[HSE06-D3(BJ)//r2SCAN+rVV10] α-cristobalite SiO2(101) terminated by 4.9 non-geminal single silanol groups per nm², reaction O-Hf(NEtMe)3* + AcOH → O-Hf(NEtMe)2(OAc)* + HNEtMe (co-reactant's ligand exchange; following O-H* + Hf(NEtMe)4 → O-Hf(NEtMe)3* + HNEtMe; the grafted Hf is bonded to one O and one OH of the surface), 1.63 nm² cell (remark: r2SCAN+rVV10 missed its lab check on barriers; a higher saddle may lie on the way; a lower path may exist; the saddle may be that of another motion): activation energy from the adsorbed state = 0.84 eV, E_TS − E(separated reactants) = -0.13 eV